We ran HSE06 on trigonal Si5C (space group P3m1, trigonal) (biaxially strained by -0.8% in the (0001) plane) and found that its calculated band gap is 0.00 eV.
We ran HSE12s on Ag2HgGeS3Se (space group Cm) and found that its elastic Debye temperature is 206.4 K.
When tetragonal Ir2Pt (space group I4/mmm, tetragonal) is calculated with PBEsol, the resistivity at 300 K is 7.5 μΩ cm.
We ran OFR2 on tetragonal FePd3 (space group I4/mmm, tetragonal) and found that its density of states within about 0.2 eV of the Fermi level is 0.636 states/eV per atom, its mean Fermi velocity is 3.234 10⁵ m/s, its spin polarisation near the Fermi level is -41.03 % and its largest spin moment on one atom is 3.306 μB. When FePd3 (AuCu3 type, Pm-3m) is measured, the ordered moment is 2.73 μB (for Fe, literature value, atomic order possibly incomplete).
When cubic ordered Hf0.5Zr0.5Pd2 (space group F-43m, cubic) is calculated with MACE-MPA-0 (machine-learned potential), the bulk modulus is 161 GPa.
When tetragonal BaFeRhP2 (space group I-4m2, tetragonal) is calculated with rVV10, the volume is 19.4 Å³/atom.
When TiPt2Cu (space group I4/mmm) is calculated with HSE06, the lowest optical phonon at the zone centre (negative if imaginary) is 114.5 cm⁻¹.
We ran PBEsol on VMo2N3 (space group R32) and found that its density of states within about 0.2 eV of the Fermi level is 0.501 states/eV per atom, its shear modulus (Hill average) is 229.1 GPa, its Young's modulus (Hill average) is 570.9 GPa, its elastic constant C11 is 677.4 GPa, its elastic constant C12 is 188.7 GPa and its elastic constant C13 is 201.8 GPa.